DFT results

SCAN+rVV10 gives wurtsalt ZrZnN$_2$ (11$\bar{2}$0) (slab thickness = 9.8 Å) an electron affinity of 2.02 eV.